Computed values

DFT-r2SCAN gives an In atom (bonded to 6 O; 3.44 Å from the defect) at an O vacancy holding two H (charge 0; as two H on metals; the missing O was bonded to 4 In; nearest metals In at 2.1 Å, In at 2.2 Å, In at 2.4 Å, In at 2.9 Å and In at 3.9 Å) in amorphous form of In$_{2}$O$_{3}$ (remark: such values missed their lab check, which had only other elements; a learned potential made the glass) a quadrupole coupling constant C_Q of ¹¹⁵In of 104 MHz and an EFG asymmetry parameter η of 0.65.

HSE06 on r2SCAN geometries gives an In atom (bonded to 5 O at 2.05 to 2.22 Å) in amorphous InGaZnO_x (In/Ga/Zn molar ratio 2/1/3) (quenched structure 5, no defects) (remark: such values missed their lab check, which had only other elements; a learned potential made the glass) a quadrupole coupling constant C_Q of ¹¹⁵In of 231 MHz.

HSE06 on r2SCAN geometries gives an In atom (neighbours O at 2.01, 2.07, 2.08 and 2.13 Å; nearest metal In at 3.42 Å; 2.41 Å from the defect) at an O vacancy (charge +2; the missing O was bonded to 4 In; nearest metals In at 2.4 Å, In at 2.4 Å, In at 2.6 Å, In at 2.7 Å and In at 3.6 Å) in a-InZnO (In:Zn = 5:1) (remark: such values missed their lab check, which had only other elements; a learned potential made the glass) a quadrupole coupling constant C_Q of ¹¹⁵In of -272 MHz and an EFG asymmetry parameter η of 0.80.

DFT-r2SCAN gives an In atom (neighbours O at 2.06, 2.13, 2.20 and 2.21 Å; H at 1.77 Å; nearest metal Zn at 3.24 Å; 1.77 Å from the defect) at an O vacancy holding two H (charge +2; as one H on metal and a hydroxyl; the missing O was bonded to 4 In; nearest metals In at 2.1 Å, In at 2.3 Å, In at 2.3 Å, In at 2.7 Å and Zn at 3.7 Å) in amorphous In-Zn oxide (In:Zn = 2:1) (remark: such values missed their lab check, which had only other elements; a learned potential made the glass) a quadrupole coupling constant C_Q of ¹¹⁵In of -241 MHz and an EFG asymmetry parameter η of 0.17.